{"formula": "MAX-phase Ta2GaC", "xc": "PBEsol + SOC", "relative increase in electrical resistivity with temperature at 300 K [% per K]": 0.39, "ρ(77 K) [μΩ·cm]": 3.0, "electrical resistivity ρ at 300 K of a 8 nm wire oriented along the most favourable of the three axes [μΩ·cm]": 25, "300 K current-weighted mean free path of conduction electrons [nm]": 7.2, "τ_Drude (300 K) [fs]": 11, "electronic thermal conductivity from the Wiedemann–Franz law at 300 K [W/(m·K)]": 36}
{"formula": "Ca2IrPdZn", "sg": "Imm2", "xc": "r2SCAN", "relative increase in electrical resistivity with temperature at 300 K [% per K]": 0.35, "ρ(77 K) [μΩ·cm]": 2.7, "electrical resistivity ρ at 300 K of a 8 nm wire oriented along the most favourable of the three axes [μΩ·cm]": 27, "300 K current-weighted mean free path of conduction electrons [nm]": 14, "τ_Drude (300 K) [fs]": 19, "electronic thermal conductivity from the Wiedemann–Franz law at 300 K [W/(m·K)]": 53}